harmonic transition-state theory on optB88-vdW//rev-vdW-DF2 run on reaction Ru(cymene)(chd)* + O* → Ru(cyclo[C(C(CH3)2)CHCHC(CH3)CHCH])(chd)* + OH* on Ru(10-11), chd: 1,3-cyclohexadiene, cymene: p-cymene (remark: the same calculation in rev-vdW-DF2 missed its lab check on barriers) finished: log10 of the forward rate constant in s⁻¹ (200 °C, per site at unit coverages) = -1.8, log10 of the forward rate constant in s⁻¹ (300 °C, per site at unit coverages) = 0.7, log10 of the forward rate constant in s⁻¹ (400 °C, per site at unit coverages) = 2.5, log10 of the backward rate constant in s⁻¹ (300 °C, per site at unit coverages) = -19.2
harmonic transition-state theory on RPBE//rev-vdW-DF2 run on IrF* dissociation to Ir* and F* on Ir(111) at a preadsorbed O coverage of 7.8 nm⁻², periodic surface cell of 1.03 square nanometres (remark: the barrier may be too high, as the path starts above the reactants' lowest state) finished: log10 of the forward rate constant in s⁻¹ (200 °C) = 0.7, log10 of the forward rate constant in s⁻¹ (300 °C) = 2.7, log10 of the forward rate constant in s⁻¹ (400 °C) = 4.2, log10 of the backward rate constant in s⁻¹ (300 °C, per site at unit coverages) = 4.5
harmonic transition-state theory on r²SCAN+rVV10//rev-vdW-DF2 run on MoI2* → MoI* + I* on Mo(111) (remark: the same calculation in rev-vdW-DF2 missed its lab check on barriers) finished: log10 of the forward rate constant in s⁻¹ (200 °C) = 7.6, log10 of the forward rate constant in s⁻¹ (300 °C) = 8.4, log10 of the forward rate constant in s⁻¹ (400 °C) = 8.9, log10 of the backward rate constant in s⁻¹ (300 °C, per site at unit coverages) = 8.1
harmonic transition-state theory on optB88-vdW//rev-vdW-DF2 run on CH3CH2CH2CH* → CH3CH2CH2C* + H* on Rh(211) (remark: the same calculation in rev-vdW-DF2 missed its lab check on barriers) finished: log10 of the forward rate constant in s⁻¹ (200 °C) = 10.0, log10 of the forward rate constant in s⁻¹ (300 °C) = 10.4, log10 of the forward rate constant in s⁻¹ (400 °C) = 10.7, log10 of the backward rate constant in s⁻¹ (300 °C, per site at unit coverages) = 6.1